Crystal  Symmetry  System  Method  Remark  Result
Hf2MoN3  P-3m1  -  DFT (PBEsol)  doubtful: it includes the strain energy of another functional's geometry  ΔHf -1.60 eV/atom
Pd3Cd3Sb2  Pm  +1% biaxial strain in the (010) plane  PET-OMat-S (machine-learned potential)  -  strain energy Es 0.914 meV atom⁻¹; avg. in-plane stress (+ = tension) 0.657 GPa